[r²SCAN+rVV10] Bi4Te (space group P3m1): magnetization M = 0.00 μB/atom